Compound & Space group & System & Method & Cell volume per atom [A^3/atom] \\
\hline
ordered Sc0.5Al0.5N & R-3m & (10-10)-plane biaxial strain: +1.2% & MACE-MPA-0 (machine-learned potential) & 10.2 \\
copper antimony diselenide (CuSbSe2) & R3m & - & PET-OMat-S (machine-learned potential) & 26.6 \\
Zn3S2Se & P3m1 & (0001)-plane biaxial strain: -1% & GGA-PBEsol & 19.9 \\
ordered Sn0.5Ge0.25Si0.25 & R3m & -3% uniaxial deformation along [0001] & GFN1-xTB (tight binding) & 27.4 \\